CaPt2 [Fd-3m] (on the lattice of CaAl2) was studied in DFT (r2SCAN), where its bulk modulus K equals 74 GPa. Fe13Mn3 [P4/mmm] was studied in MEAM (force field), where its bulk modulus K equals 165 GPa.